First-principles data

- Zr2ScTe2 in I4mm: r2SCAN+rVV10 shear modulus 32 GPa, E 78 GPa
- TiGe7O16 in Cmmm: DFT (r2SCAN) shear modulus 144 GPa, E 362 GPa
- Cr2SrO4 in Pnma: DFT (r2SCAN) shear modulus 107 GPa, E 268 GPa
- Be2GeO4 in I-4: DFT (r2SCAN) shear modulus 91 GPa, E 226 GPa